First-principles data

Compound & Symmetry & Method & Result \\
\hline
BaCuGa$_{5}$Pt & Imm2 & r²SCAN & reflectance (450 nm) 61 %; reflectance (550 nm) 64 %; reflectance (633 nm) 64 %; reflectance (650 nm) 64 % \\
AgBiCuF6 & C2/c & r2SCAN+U & field gradient Vzz (Ag) 5.94 ×10²¹ V/m²; field gradient's asymmetry (Ag) 0.80; field gradient Vzz (Bi) 22.3 ×10²¹ V/m²; field gradient's asymmetry (Bi) 0.70; quadrupole coupling size (Bi) 228 MHz; highest NQR line (Bi) 36.4 MHz \\
BiGaLi$_{4}$O$_{6}$ & C2 & r²SCAN & electrons per atom (filled shells, Ga 4p) 0.7; band centre from the valence band top (filled shells, Ga 4p) -3.00 eV; electrons per atom (filled shells, O 2p) 5.1; band centre from the valence band top (filled shells, O 2p) -1.61 eV \\
PtSc$_{3}$Si$_{3}$ & C2/m & r²SCAN & resistivity times mean free path along worst axis 31.4 ×10⁻¹⁶ Ω m² \\